crystal & symmetry & system & theory & remark & result \\
\hline
SiH$_3$CH$_3$* dissociation into CH$_3$* and SiH$_3$* on the Co/Si-terminated CoSi$_2$(110) surface & - & - & r²SCAN+rVV10//rev-vdW-DF2 & not checked against measurements & reaction energy (each species adsorbed separately) -1.01 eV \\
one extra Au atom in 7% F fluorosilicate glass (SiOF) & - & Fermi level at mid-gap & PBEsol on r²SCAN geometries & not checked against measurements; the glass is a bond-switching model & most stable charge state 1 e \\
non-crystalline In–Ga–Zn oxide with [In]:[Ga]:[Zn] = 1:3:6 & - & O atom (bonded to 1 Ga and 3 Zn at 1.82 to 2.07 Å), defect-free, quenched sample 6 & LAK on r²SCAN geometries & such values missed their lab check; a learned potential made the glass; the sign means little, as η is near 1 & quadrupole coupling C_Q of ¹⁷O -1.95 MHz \\
cadmium(II) selenide (CdSe) & #186 & Ga substituting for Cd at the I2 intrinsic stacking fault on (0001), charge +1 & PBEsol on rescaled r²SCAN geometries (VASP) & not checked against measurements; uncertain by about 0.01 eV from the potential step across the fault & segregation energy (on the site nearest the fault plane, negative if bound, from the side of the polar fault on which the guest's energy is lower) 0.019 eV; segregation energy (on the lowest site near the fault, negative if bound, from the side of the polar fault on which the guest's energy is lower) -0.004 eV \\